Calculated properties

DFT (PBEsol) run on rhombohedral La2YSc [R3m] finished: elastic Debye temperature θD = 204.1 K
EAM (force field) run on orthorhombic WNi6Cu5 [Cmmm] (remark: doubtful: it relaxed to a cell whose proportions differ from the given one's by over 8%) finished: elastic Debye temperature θD = 358.7 K
DFT (PBEsol) run on monoclinic Y5TeSe5 [C2/m] finished: elastic Debye temperature θD = 286.8 K
DFT (PBEsol) run on rhombohedral LaIrAl2 [R3m] finished: elastic Debye temperature θD = 270.9 K
r2SCAN meta-GGA run on CdHg2S3 [Cmc21] finished: elastic Debye temperature θD = 174.8 K
DFT (PBEsol) run on monoclinic Rb5H3Cl2 [C2/m] finished: elastic Debye temperature θD = 181.1 K
SevenNet-0 (machine-learned potential) run on monoclinic La6Ga2BC [Cm] finished: elastic Debye temperature θD = 137.6 K
r2SCAN meta-GGA run on monoclinic TaMoSiC3 [Cm] finished: elastic Debye temperature θD = 485.8 K
DFT (PBEsol) run on hexagonal CsY2TlSe4 [P-6m2] finished: elastic Debye temperature θD = 213.9 K
MACE-MPA-0 (machine-learned potential) run on orthorhombic Ca2Pt2SiGe5 [Amm2] finished: elastic Debye temperature θD = 221.0 K
DFT (PBEsol) run on monoclinic Rb2CdZn2S4 [C2/m] finished: elastic Debye temperature θD = 223.8 K
DFT (PBEsol) run on Cd4MnS4Se [I-4] finished: elastic Debye temperature θD = 215.0 K
DFT (PBEsol) run on orthorhombic LaCo2Ga5 [Immm] finished: elastic Debye temperature θD = 329.2 K
PET-MAD-S 1.6+D3(BJ) (machine-learned potential) run on rhombohedral Al6AsP5 [R3] finished: elastic Debye temperature θD = 511.2 K
DFT (PBEsol) run on rhombohedral CaPtAl2 [R3m] finished: elastic Debye temperature θD = 328.3 K
SevenNet-0 (machine-learned potential) run on tetragonal HfZrSiGeO8 [I-4m2] finished: elastic Debye temperature θD = 555.6 K
r2SCAN meta-GGA run on monoclinic Ba2BiSb3 [C2/m] finished: elastic Debye temperature θD = 86.57 K
MACE-MPA-0 (machine-learned potential) run on monoclinic Co2Ir3Al5 [C2/m] finished: elastic Debye temperature θD = 447.6 K
DFT (PBEsol) run on monoclinic K2Na2ThO4 [C2/m] finished: elastic Debye temperature θD = 298.2 K
DFT (PBEsol) run on orthorhombic Sr3ZnIn [Cmcm] finished: elastic Debye temperature θD = 196.8 K
DFT (PBEsol) run on hexagonal Pb5GeSe6 [P-62m] finished: elastic Debye temperature θD = 171.2 K
DFT (PBEsol) run on orthorhombic Mg2Rh3Si [Cmmm] finished: elastic Debye temperature θD = 466.3 K
PET-OMat-S (machine-learned potential) run on orthorhombic Co2Ge3Sn [Aem2] finished: elastic Debye temperature θD = 331.7 K
DFT (PBEsol) run on orthorhombic Rb2PdSSe [Imm2] finished: elastic Debye temperature θD = 199.8 K